Computed values

Ta4NbTe4 [I4/m] by r2SCAN (remark: doubtful: it relaxed to a cell whose proportions differ from the given one's by over 8%) => mean density of states in a window of roughly ±0.4 eV centred on E_F 0.419 states/eV per atom, modulus of rigidity (Hill average) 31.67 GPa, Hill-averaged Young's modulus 80.88 GPa, elastic stiffness c11 86.21 GPa, elastic stiffness c12 52.54 GPa, elastic stiffness c13 35.31 GPa
rock-salt SnSe [Fm-3m], Rh substituting for Sn, 1 in 27 by AM05 (remark: doubtful) => net spin magnetisation per cell 0.248 Bohr magnetons, maximum spin magnetic moment on a single atom 0.168 Bohr magnetons
tetragonal BaCuO₂ [P4/mmm] by LDA => mean density of states in a window of roughly ±0.4 eV centred on E_F 0.392 states/eV per atom
cubic Ti₃Ga [Pm-3n], Ge atom occupying a Ga lattice site, 1 of 8 replaced by HSE06 => mean density of states in a window of roughly ±0.4 eV centred on E_F 0.936 states/eV per atom
Pt9NiSi5 [I-4m2], neutral H interstitial, 30-atom cell by HSE06 => mean density of states in a window of roughly ±0.4 eV centred on E_F 0.242 states/eV per atom
Sr4ZnIn [P4/mmm] by SevenNet-0 (machine-learned potential) => lowest Γ-point phonon frequency excluding acoustic modes (imaginary reported as negative) 19.27 cm^-1
tetragonal ZrNbN [P4/nmm], (110) face, 9.3-Å-thick slab by HSE12s => mean density of states in a window of roughly ±0.2 eV centred on E_F 0.425 states/eV per atom
monoclinic Y₆SiS₅ [C2/m] by HSE06 => mean density of states in a window of roughly ±0.4 eV centred on E_F 0.321 states/eV per atom
trigonal NiAgCu₂Al₆ [P3m1] by r2SCAN => mean density of states in a window of roughly ±0.2 eV centred on E_F 0.248 states/eV per atom
orthorhombic YGa₄ [Imma], (100) face, 4.4-Å-thick slab by r2SCAN => mean density of states in a window of roughly ±0.2 eV centred on E_F 0.380 states/eV per atom
triclinic Mn₇VB₈ [P-1], middle pair by HSE06 => mean density of states in a window of roughly ±0.4 eV centred on E_F 0.268 states/eV per atom, electron spin polarization in an energy window around E_F -10.15 %, net spin magnetisation per cell 36.73 Bohr magnetons, maximum spin magnetic moment on a single atom 3.019 Bohr magnetons
monoclinic B₃PAsSb [Cm] by PBEsol => lowest Γ-point phonon frequency excluding acoustic modes (imaginary reported as negative) 145.9 cm^-1
Nb3Mo3AgAl [R3] by HSE06 => incompressibility 203 GPa
tetragonal AgCuInGaSe₄ [I-4], Cd atom occupying a Cu lattice site, 1 of 4 replaced by SevenNet-l3i5 (machine-learned potential) => substitution energy -0.54 eV
W3MoS6Se2 [Imm2], Te substituting for Se, 1 in 4 by r2SCAN+rVV10 => substitution energy 0.99 eV
BaBF5 [Pmn21], (100) surface, 12.4 Å film by r2SCAN-L => ionization potential (IP) 8.10 eV
MgCd4Se5 [I-4], (100) surface, 9.6 Å film by HSE06 => ionization potential (IP) 6.10 eV
monoclinic LiSeAsS [Cm] by HSE06 => calculated max. energy gap near E_F 0.915 eV, calculated HOMO-LUMO gap 0.915 eV
monoclinic InAl₅P₅Sb [Cm], neutral P-site vacancy (site 3 of 5), supercell size: 36 atoms, reference: pure elements by SevenNet-l3i5+D3(BJ) (machine-learned potential) => formation enthalpy 3.64 eV
Ni8P [I4/mmm], (110) surface, 10.3 Å film by HSE12s (remark: doubtful: it includes the strain energy of another functional's geometry) => γ_surf 0.64 J/m²
tetragonal Ti₅CuAl₄ [P4/mmm] by r2SCAN => lowest Γ-point phonon frequency excluding acoustic modes (imaginary reported as negative) 83.51 cm^-1
monoclinic Zr₃FeSi₃ [C2/m], Co atom occupying a Fe lattice site, 1 of 6 replaced by HSE06 => substitution energy -0.92 eV
Rh4Cu [R-3m] by PET-OMAD-S (machine-learned potential) => lowest Γ-point phonon frequency excluding acoustic modes (imaginary reported as negative) 80.55 cm^-1
InGa₃Se₄, neutral Ga-site vacancy (site 1 of 3) in a sheet, supercell size: 32 atoms, reference: pure elements by HSE06 (remark: doubtful: it includes the strain energy of another functional's geometry) => formation enthalpy 2.52 eV
6H-SiC [P6₃mc], Cu atom occupying a Si lattice site (site 1 of 3), 1 of 24 replaced by PBEsol => substitution energy 4.95 eV
monoclinic Zn₄Si₃GeAs₈ [C2] by MGGAC => mean density of states in a window of roughly ±0.4 eV centred on E_F 0.044 states/eV per atom
Cs2PdF4 [P4/mmm] by r2SCAN => cell length a 6.564 Å, c 3.978 Å
monoclinic Al₃In₂As₂Sb₃ [Cm] by PET-MAD-S 1.6+D3(BJ) (machine-learned potential) => ΔE_f -0.31 eV atom⁻¹
trigonal NiCuSn₂ [P-3m1], (11-20) face, 8.0-Å-thick slab by HSE06 (remark: doubtful: it includes the strain energy of another functional's geometry) => γ_surf 1.20 J/m²
TaAsTe [Immm] by HSE06 (remark: doubtful: it includes the strain energy of another functional's geometry) => ΔE_f -0.45 eV atom⁻¹
orthorhombic Y₃InS [Cmcm] by PET-OMat-S (machine-learned potential) => lowest Γ-point phonon frequency excluding acoustic modes (imaginary reported as negative) 67.22 cm^-1
WAs2 [C2/m], Mn substituting for W, 1 in 12 by PBEsol => mean density of states in a window of roughly ±0.4 eV centred on E_F 0.408 states/eV per atom, electron spin polarization in an energy window around E_F -2.99 %, net spin magnetisation per cell 1.19 Bohr magnetons, maximum spin magnetic moment on a single atom 1.576 Bohr magnetons